Simulation summary

According to r²SCAN, Ti4O [Pmmm] has a net magnetic moment μ of 0.00 μB per atom.

At the r²SCAN+rVV10 level, CdSnSbP [Cc] shows a net magnetic moment μ of 0.00 μB per atom.

At the r²SCAN level, Ga11O15N [P1] shows a net magnetic moment μ of 0.00 μB per atom.

At the r²SCAN level, Li2Nb4O11 [C2/c] shows a net magnetic moment μ of 0.00 μB per atom.

At the r²SCANh level, NaAlTe2 [I4/mcm] shows a net magnetic moment μ of 0.00 μB per atom.

According to r²SCAN, Tb2Ni12Ge7 [P-6] (remark: 4f moments left out) has a net magnetic moment μ of 0.00 μB per atom.

According to r²SCAN+rVV10, tetradymite Bi2Te2S has a net magnetic moment μ of 0.00 μB per atom.

According to GGA-PBEsol, W3B2 [Cmmm] has a net magnetic moment μ of 0.00 μB per atom.

At the r²SCAN+rVV10 level, Cu3Ga3Te4Se2 [C2] shows a net magnetic moment μ of 0.00 μB per atom.

At the r²SCAN level, ZrNb7Ga24 [P4/mmm] shows a net magnetic moment μ of 0.00 μB per atom.

According to r²SCAN, Ta11GaSi24 [C2] has a net magnetic moment μ of 0.00 μB per atom.

At the r²SCAN+U+rVV10 level, La2MgNiO6 [R-3] shows a net magnetic moment μ of 0.00 μB per atom.

According to r²SCAN, Zr5AlPb3 [P63/mcm] has a net magnetic moment μ of 0.00 μB per atom.

At the r²SCAN level, SrInAs [P4/nmm] shows a net magnetic moment μ of 0.00 μB per atom.

According to r²SCAN+rVV10, MgSeO4 [Cmcm] has a net magnetic moment μ of 0.00 μB per atom.

According to r²SCAN, Fe2CoB2 [Cmmm] has a net magnetic moment μ of 1.32 μB per atom.

According to r²SCANh, rock-salt NiO has a net magnetic moment μ of 0.00 μB per atom.

According to r²SCAN, Ba3La4O9 [Cc] has a net magnetic moment μ of 0.00 μB per atom.

According to r²SCAN, chalcopyrite GaAlAs2 [I-42d] has a net magnetic moment μ of 0.00 μB per atom.

At the HSE level, Sr2CaWO6 [I4/m] shows a net magnetic moment μ of 0.00 μB per atom.

According to r²SCANh, Sr16Rh8Ta7SbO48 [I4/m] has a net magnetic moment μ of 0.00 μB per atom.

According to r²SCAN+rVV10, Bi7FeSb24Se48 [Cm] (remark: the magnetic order is undecided) has a net magnetic moment μ of 0.00 μB per atom.

At the r²SCAN+rVV10 level, HfTiSe4 [P2/m] shows a net magnetic moment μ of 0.00 μB per atom.

At the r²SCAN level, Ba2H3I [P-3m1] shows a net magnetic moment μ of 0.00 μB per atom.